Computed values

| Crystal | Symmetry | Case | Theory | Remark | Result | measured |
|---|---|---|---|---|---|---|
| rhombohedral RuCo3Si4 | R3 | - | WC | - | largest spin moment on one atom 0.214 μB | - |
| trigonal InGa3Al2N6 | P3m1 | neutral interstitial nitrogen (N(i)), periodic cell with 36 atoms | DFT (PBE) | - | largest shift of a host atom 0.820 Å | - |
| orthorhombic Sb2Te3 (antimony telluride) | Immm | (100)-oriented surface, 4.3 Å thick film | DFT (LDA) | - | work function 4.39 eV | Sb2Te3 (R-3m): work function 4.45 eV (bulk material value) |
| ScInAl2O6 | P-3m1 | (10-10) surface, 5.6 Å film | DFT (PBEsol) | - | mean distance to the nearest neighbour 1.887 Å; distance between the film's outermost nuclei 4.820 Å; shortest distance between two atoms 1.750 Å | - |
| MgZnO2 | P-4m2 | neutral Mg vacancy, 32-atom cell | DFT (PBEsol) | - | mean outward shift of the defect site's first shell of neighbours 0.206 Å; largest shift of a host atom 0.212 Å | - |
| HfWV2O8 | Pmmm | - | DFT (PBEsol) | - | density of states within about 0.4 eV of the Fermi level 0.496 states/eV per atom; spin polarisation near the Fermi level 76.25 %; largest spin moment on one atom 1.667 μB | - |
| MgIn2Se4 | R-3m | sheet, 2 layers | DFT (r2SCAN) | - | electron affinity 4.57 eV | - |
| MgFe2O3 | - | slab cut parallel to the (001) plane, about 13 Å thick, with cobalt in place of the outermost iron | PBE+D2 | - | work function 3.88 eV | - |
| trigonal Ge5Si | P3m1 | boron at the silicon position (B(Si)) (site 2 of 2), site fraction 1/6 | DFT (LDA) | doubtful: it includes the strain energy of another functional's geometry | substitution energy 0.84 eV | - |
| D022 vanadium trialuminide | - | (100)-oriented surface, 9.4 Å thick film | DFT (PBE) | - | mean distance to the nearest neighbour 2.656 Å; distance between the film's outermost nuclei 7.683 Å; shortest distance between two atoms 2.578 Å | - |
| Na2SrCdSb2 | Pmc21 | neutral Cd vacancy, 24-atom cell, from the pure elements | SevenNet-l3i5 (machine-learned potential) | - | formation energy 0.95 eV | - |
| orthorhombic BC2P | Pmm2 | - | PET-OMAD-S (machine-learned potential) | - | highest zone-centre vibration of the computed cell 1047 cm⁻¹ | - |
| monoclinic PdTaNbS6 | Cm | neutral hydrogen interstitial defect (H(i)), 27-atom supercell, referenced to the pure elements | DFT (PBE) | doubtful: it includes the strain energy of another functional's geometry | formation energy 0.11 eV | - |
| stannite Cu2HgGeS4 | - | silver at the copper position (Ag(Cu)), site fraction 1/8 | DFT (PBEsol) | - | lattice constant a 5.493 Å; lattice constant c 10.52 Å; mean distance from the doped site to its 4 nearest neighbours 2.460 Å; change in volume per atom 1.684 % | - |
| rhombohedral ordered GaTe0.5Se0.5 | R3m | free-standing 2D crystal, N = 2 layers | HSE06@PBE | doubtful | ionization energy 5.21 eV | - |
| HfTiO4 | Pmma | Pd substituting for Ti, 25% Pd | DFT (PBEsol) | - | lattice constant a 3.902 Å; lattice constant b 3.897 Å; lattice constant c 9.968 Å; mean distance from the doped site to its 6 nearest neighbours 1.999 Å; change in volume per atom 0.574 % | - |
| monoclinic ordered Sn0.5Ge0.5 | P21/m | neutral missing germanium atom (v(Ge)) (next to 4 Sn), periodic cell with 24 atoms | revPBE | - | density of states within about 0.4 eV of the Fermi level 0.241 states/eV per atom | - |
| KYS2 | R-3m | P substituting for S, 1 in 26 | DFT (PBEsol) | - | net spin moment of the cell 1 μB; largest spin moment on one atom 0.504 μB | - |
| trigonal GeSi5 | P-3m1 | aluminum at the germanium position (Al(Ge)), site fraction 1/8 | BLYP | doubtful: it includes the strain energy of another functional's geometry | substitution energy 0.20 eV | - |
| Sr2HfZrO6 | P21/c | (001) surface, 5.9 Å film | r2SCAN+rVV10 | - | calculated smallest direct gap 3.704 eV | - |
| tetragonal Si3CGe2 | I-4m2 | - | DFT (LDA) | doubtful | density of states within about 0.4 eV of the Fermi level 0.131 states/eV per atom | - |
| hexagonal WVN2 | P63/mmc | - | revTPSS | - | density of states within about 0.4 eV of the Fermi level 0.294 states/eV per atom | - |
| trigonal Pd5Ni | P-3m1 | - | DFT (r2SCAN) | - | magnetic moment 0.45 μB per atom | - |
| C49-titanium disilicide | - | (100)-oriented surface, 3.5 Å thick film | RPBE | - | work function 4.30 eV | TiSi2 (Fddd): work function 3.95 eV |
| tetragonal ordered CdS0.6Te0.4 | I-4m2 | - | PET-OMat-S (machine-learned potential) | - | elastic constant C44 21.16 GPa | - |
| tetragonal lead titanate | - | chlorine at the oxygen position (Cl(O)) (next to 1 Ti), with 8.33% chlorine | DFT (PBEsol) | doubtful: the moment doesn't fit the electron count, so bands are partly filled on this k-mesh | net spin moment of the cell 0.875 μB; largest spin moment on one atom 0.403 μB | - |
| triclinic ordered Hf0.75Zr0.25O2 | P1 | neutral missing oxygen atom (v(O)) (site 7 of 8), 24-atom supercell, referenced to the pure elements | MACE-MPA-0 (machine-learned potential) | - | formation energy 6.16 eV | - |
| monoclinic B3N2P | Cm | - | DFT (PBE) | - | lattice constant a 10.47 Å; lattice constant b 2.777 Å; lattice constant c 6.694 Å | - |
| rhombohedral ordered Ga0.2Al0.8Sb | R3m | - | DFT (PBEsol) | - | calculated band gap 0.60 eV | Ga0.2Al0.8Sb (alloy, F-43m): band gap 1.49 eV (300 K, cast ingot, p-type 8.6e17 to 2.8e18 cm-3, optical) |
| rhombohedral Ca2PI | R-3m | (11-20)-oriented surface, 17.2 Å thick film | DFT (r2SCAN) | - | electron affinity 2.24 eV | - |
| tetragonal SnSiTe | P4/nmm | bromine at the tellurium position (Br(Te)), site fraction 1/8 | PET-OMat-S (machine-learned potential) | doubtful: it includes the strain energy of another functional's geometry | substitution energy -0.98 eV | - |
| monoclinic Al5GaAs4Sb2 | Cm | - | PET-OMat-S (machine-learned potential) | - | formation energy -0.34 eV per atom | - |